First-principles data

Task: estimate the rev-vdW-DF2 result for the band of the bend of OH bonded to In and Zn (the lower in wavenumber of 2 such; one mode per cell) at the reacting site after the step O-H* + O-AlMe2* → (O)2AlMe* + CH4 (earlier: AlMe3 monomer binds at O-H and loses Me as CH4) on amorphous InGaZnO4 with 6.9 OH per nm² (1.2 nm² cell) (remark: not checked against measurements; one small patch, and a learned potential made the glass; the product may have lower forms; less sure, as it couples to atoms that were held).
Answer: IR intensity per cell with the field normal to the surface 16 km/mol

Task: estimate the r²SCAN (VASP) result for Ir_Au at the (111) CTB in cubic Au (space group Fm-3m, cubic) (remark: this method missed its lab check).
Answer: Δγ per 1% of sites (dilute random solution estimate) 2.4 mJ/m²

Task: estimate the r2SCAN result for one impact of a neutral 25 eV Kr atom on reconstructed a-SiO2 surface with F (normal incidence, impact line 0.56 Å from a F atom 1.4 Å below the top and 0.92 Å from a Si atom 2.3 Å below the top, slab at 0 K) (remark: not checked against measurements; the slab is thin for this impact; one trajectory, not a mean; a learned potential made the glass).
Answer: E_final − E_initial (relaxed slab + outgoing species at rest vs. untouched slab + free projectile) 3.90 eV

Q: What does RPBE//rev-vdW-DF2 give for the reaction Ru(EtCp)2* → Ru(EtCp)* + (EtCp)* on Al/Ru-terminated RuAl(110) (remark: the saddle is mainly another motion than the bond's breaking; the reactant is unbound in this method, so this means little)?
A: The activation energy (E_a) relative to the adsorbed reactant state is 2.21 eV.

Task: estimate the r2SCAN result for an O atom (neighbours In at 2.06 Å (which has 6 O), In at 2.09 Å (5 O), In at 2.11 Å (6 O); 2.67 Å from the defect) at an O vacancy with one H 3.7 Å away (charge -1; as H on metal; the missing O was bonded to 3 In; the metals nearest to the vacant site are In at 1.9 Å, In at 2.0 Å, In at 2.4 Å, In at 2.7 Å and Zn at 4.0 Å) in a-InZnO (In:Zn = 5:1) (remark: such values missed their lab check; a learned potential made the glass; the structure isn't a minimum in HSE06; it may ionize in a larger cell; metals trap two of the electrons, and in HSE06 such forms are almost never as stable as charge +1).
Answer: NQCC C_Q for ¹⁷O 3.82 MHz and η_Q 0.59

Q: What does HISS give for a threefold-coordinated Ge with two Si and one Ge neighbours and an unpaired dangling bond, near SiO2 on relaxed Si0.75Ge0.25(001) (1.4 Å into the Si0.75Ge0.25 from interface 1, total charge 0, reaction: Ge• + H2O → Ge-OH + H) (remark: one path at one site in one model; the bonds that change differ from those named; the released atom ends up bonded, not free; the products have a lower arrangement; not checked against measurements)?
A: The E_FS − E_IS is 0.82 eV.

Q: What does r2SCAN give for an O atom (bonded to 1 In and 2 Ga at 1.82 to 2.15 Å) in amorphous In-Ga-Zn-O (In:Ga:Zn = 1:2:1) (quenched sample no. 7, free of defects) (remark: such values missed their lab check; a learned potential made the glass)?
A: The NQCC C_Q for ¹⁷O is 6.37 MHz and the η_Q is 0.41.

Task: estimate the r²SCAN ΔSCF on r²SCAN+rVV10 geometries result for a surface Hf atom (bonded to 6 O, and to Cl of the adsorbate; 1.4 Å below the adsorbate-free surface's top heavy atom; Hf-O 2.10 to 2.19 Å, Hf-adsorbate Cl 2.67 Å) beside the adsorbed product of the step SiCl3* → SiCl2* + Cl* (earlier: Si2Cl6 dissociates at its bond to SiCl3; SiCl3 = trichlorosilyl) on bare monoclinic HfO2(-111) (coverage 0.76 per nm²) (remark: its lab check passed, but had no case like this; the product may have lower forms; less sure for a transition metal in a compound).
Answer: XPS chemical shift of Hf 4f7/2 from the substrate component 0.47 eV, initial-state term of ΔE_B(Hf 4f7/2) relative to the substrate line 0.51 eV and Hf 4f7/2 core-level shift from the substrate line (final-state part only) -0.04 eV

Task: estimate the r2SCAN result for an O atom (bonded to 3 In and 1 Zn; 3.36 Å from the defect) at interstitial H (charge +1; as a hydroxyl; nearest metals Zn at 2.5 Å, In at 2.6 Å, In at 2.6 Å, In at 3.3 Å and Zn at 3.4 Å) in amorphous In-Ga-Zn-O (In:Ga:Zn = 4:1:1) (remark: not checked against measurements; a learned potential made the glass; without the cell's charged background, about 0.2 eV higher per unit of positive charge; with the core hole its sign may differ).
Answer: initial-state O 1s core-level binding energy shift relative to the O average in the defect-free film 0.32 eV and O 1s BE shift (initial state only, same atom, defective minus pristine) 0.04 eV

Q: What does PBEsol on rescaled r²SCAN geometries give for a free-standing 0.77 nm diameter [110] nanowire of Os2Al3 (space group I4/mmm) (15 atoms per repeat, as Al9Os6) (remark: this method missed its lab check on elements' work functions)?
A: The work function Φ is 4.44 eV.

Task: estimate the r2SCAN result for P21/c HfO2 with 9.38% of the cations replaced by Al and 9.38% by V (no applied stress, one SQS realization with cell contents Hf26Al3V3O64) (remark: not checked against measurements).
Answer: short lattice constant of the pseudocubic cell 5.056 Å, intermediate pseudocubic lattice parameter 5.072 Å and max(a_pc, b_pc, c_pc) 5.337 Å

Q: What does r²SCAN molecular dynamics give for the recoil ejection of In from the surface of bare bixbyite In2O3(111) (kick along the outward normal to the In atom, which has 5 In-O bonds to the surface and lies 0.87 Å below the highest atom, 1.78 nm² cell at 0 K, one trajectory after a recoil of 15.89 eV)?
A: The pull-back force on In at 10.04 fs is 2.87 eV/Å, the pull-back force on In at 21.08 fs is 3.94 eV/Å, the pull-back force on In at 33.02 fs is 4.72 eV/Å, the pull-back force on In at 44.04 fs is 4.42 eV/Å, the pull-back force on In at 58.98 fs is 2.95 eV/Å and the pull-back force on In at 72.82 fs is 1.58 eV/Å.

Q: What does HSE06//r²SCAN+rVV10 give for the removal of one surface atom as CF2(g) on diamond(111), with one H on each top C atom, after replacing 18.3 H per nm² by F (0.88 nm² surface cell) (remark: not checked against measurements; an upper bound)?
A: The E_removal (easiest site found, any ligands from the surface) is 7.86 eV.

Q: What does r2SCAN give for orthorhombic Si2N2O (space group Cmc2_1, orthorhombic) (sinoite structure, axes c < b < a, shear on (100) along [001], other stresses relaxed)?
A: The ρv² of the slowest elastic wave under 31.5% shear strain is 7.7 GPa.

Q: What does HSE06 give for an O vacancy with 2 N in place of 2 O beside it near the interface of amorphous La2O3 on amorphous SiO2 (1.8 Å into the amorphous La2O3 from interface 1) (remark: one site in one model; involves a charge at which two N have bonded as N2 or its anion; a lower electronic state wasn't relaxed; the defect moves or rebonds away from this site; includes a wider rearrangement of the stack; an unsure charge correction; this method missed its lab check)?
A: The Fermi level above the amorphous La2O3 VBM at which charge states +5 and +4 have equal formation energy is 2.61 eV and the Fermi level above the amorphous La2O3 VBM at which charge states +4 and +2 have equal formation energy is 2.74 eV.

Task: estimate the r²SCAN ΔSCF on HSE06 geometries result for a C atom (bonded to 2 H at 1.09 Å and 2 Si at 1.94 to 1.96 Å; bonded to the added H; 1.3 Å into the amorphous SiO2 from the interface at the Si face (0001) of 4H-SiC) at interstitial H (charge +1; 1.5 Å into the amorphous SiO2 from the interface at the Si face (0001) of 4H-SiC) in a stack of nitrided SiO2 on the polar faces of 4H-SiC (remark: atoms' shifts narrowly missed their lab check; one small model of the interface; includes a wider rearrangement of the stack; atoms move off their sites).
Answer: C 1s core-level shift (CLS) referenced to the same atom in the defect-free cell 0.54 eV

Q: What does r2SCAN give for a V_O–F complex near the Si(001)/Si4O5N2 interface (1.5 Å from interface 1 on the amorphous Si4O5N2 side) (remark: one site in one model; the passivant doesn't stay bonded at the defect; not checked against measurements)?
A: The F dissociation energy to an interstitial site 4.7 Å into a-Si4O5N2, E_F at the Si CBM (positive if bound) is 0.32 eV.

Task: estimate the ωB97X-D3(BJ) result for the reactant complex of the gas-phase ligand exchange SiH2(CH3)(N(CH3)2) + Al(CH3)3 → SiH(CH3)2(N(CH3)2) + AlH(CH3)2 (singlet).
Answer: r(Al–H) for the bond made in the reaction 3.58 Å and Al-H Mayer bond order (bond formed by the reaction) 0.00

Q: What does RPBE give for H diffusion along the coincidence interface between Mo (110) and the Ti-terminated (111) face of TiN (14:13 heterointerface supercell, azimuthal angle 0.8°, misfit strain of 0.2% and -2.7% accommodated in TiN) (remark: the same calculation in r2SCAN missed its lab check; an idealized interface)?
A: The energy of the segregated solute minus that at its most stable site in bulk Mo is -0.96 eV.

Q: What does r²SCAN on r²SCAN+rVV10 geometries give for a Ga atom (in ClGa; bonded to Cl, and to 3 Rh of the surface) of reacted GaCl3 (split into ClGa (on Rh) and 2 × Cl (on Rh)) on clean Rh(111) (areal coverage of 1.01 per square nanometer) (remark: other products may be lower)?
A: The Ga Bader charge (ground state) is 0.89 e, the Bader charge of Ga with the core hole (hole charge included) is 0.86 e and the gain in QTAIM electron population of the adsorbate due to the core hole (exaggerates the charge transfer) is 1.01.

Q: What does r2SCAN give for BaTiO3 (space group P4mm) (tetragonal perovskite structure, in tension along [111], other stresses relaxed) (remark: in r2SCAN the structure is unstable, or nearly so, even before it's strained)?
A: The elastic strain energy per atom under a tensile strain of 1% is -1.7 meV/atom, the elastic strain energy per atom under a tensile strain of 1.38% is -1.2 meV/atom, the elastic strain energy per atom under a tensile strain of 1.75% is -0.5 meV/atom, the elastic strain energy per atom under a tensile strain of 2.5% is 1.7 meV/atom, the elastic strain energy per atom under a tensile strain of 5% is 14.7 meV/atom and the elastic strain energy per atom under a tensile strain of 7.5% is 34.8 meV/atom.

Task: estimate the HSE06 result for the La_Zr–H_i center in baddeleyite (ZrO2) (-1 charge state, S = 1/2, symmetry close to C1) (remark: this charge is never the stable one).
Answer: summed spin population Σρ(H) 0.02 electrons, summed spin population Σρ(La) 0.01 electrons, summed spin population Σρ(O) 0.32 electrons and summed spin population Σρ(Zr) 0.66 electrons

Task: estimate the RPBE//r²SCAN+rVV10 result for the ligand transfer F* + SiBr4 → Br* + SiFBr3, which hands Br to a top In atom (originally bonded to 6 F) on InF3(01-12) (1.17 nm² cell) (remark: not checked against measurements).
Answer: E_ads before reaction (negative = bound) 0.36 eV, reaction energy from the separated reactants to the separated products -0.83 eV, energy of the adsorbed product state with respect to the separated reactants -0.22 eV and desorption energy of the gaseous reaction product -0.61 eV

Q: What does r²SCAN with a full core hole give for an O atom (neighbours Ga at 1.80 Å (which has 5 O), In at 2.04 Å (6 O), Zn at 2.13 Å (6 O)) in amorphous In-Ga-Zn-O (In:Ga:Zn = 2:3:1) (no defects, quench #1, broadening = 1 eV, energy calibrated to expt. ZnO peak) (remark: such values missed their lab check; a learned potential made the glass)?
A: The X-ray absorption onset E_onset at the O K edge (0.25 Mb criterion) is 531.82 eV, the O K-edge XAS intensity-weighted average energy (IWAE, 528–548 eV) is 538.76 eV, the O K-edge XAS peak position (1st of 4 peaks) is 534.6 eV, the O K-edge photoabsorption peak location (no. 2 of 4) is 538.8 eV, the photon energy at the 3rd of 4 O K-edge absorption maxima is 540.4 eV and the position of the 4th of 4 absorption peaks at the O K edge is 545.3 eV.